PET-OMat-S (machine-learned potential) run on Hg2SeTe in R3m, +4.5% biaxial strain in the (11-20) plane (remark: without LO-TO splitting) finished: highest phonon wavenumber at q = 0 (without LO–TO splitting) = 140 cm-1
GGA-PBEsol run on Co3Ni2Cu in P4/mmm, tetragonal (remark: without LO-TO splitting) finished: highest phonon wavenumber at q = 0 (without LO–TO splitting) = 282 cm-1
GGA-PBEsol run on CoV in Pm-3m, cubic (remark: without LO-TO splitting) finished: highest phonon wavenumber at q = 0 (without LO–TO splitting) = 204 cm-1
GGA-PBEsol run on SbNO in Cc, monoclinic, (001) plane strained biaxially by +0.5% (remark: without LO-TO splitting) finished: highest phonon wavenumber at q = 0 (without LO–TO splitting) = 843 cm-1